Computed values

With rev-vdW-DF2, we obtain for the band of the rock of CH3 bonded to N (mixed with the antisymmetric N-C stretch of CH3 bonded to N; torsion of OH bonded to Si; the 2nd highest in wavenumber of 3 such; 8 modes per cell) at the reacting site after the step Zr-O-H* + Hf(NMe2)4 → Zr-O-Hf(NMe2)3* + HNMe2 (earlier: ZrCl4 binds at O-H and loses Cl as HCl, then H2O replaces the grafted group's Cl with OH, releasing HCl (three times)) on SiO2(101) (α-cristobalite, 4.9 single silanols/nm²) (simulation cell of 1.6 nm²) (remark: not checked against measurements; the product may have lower forms) an absolute IR intensity A per cell (E-field perpendicular to the surface) of 12 km/mol.